an O vacancy with added H near the interface of amorphous Al2O3 on amorphous SiO2, 2.1 Å into the amorphous Al2O3 from interface 1 | r²SCAN (remark: one site in one model; an unsure charge correction; a lower structure may be missing; the passivant doesn't stay bonded at the defect; its depth differs with its charge; not checked against measurements) | binding energy (positive if bound) relative to interstitial H 2.1 Å into the amorphous Al₂O₃, Fermi level at the VBM of amorphous Al₂O₃: -0.60 eV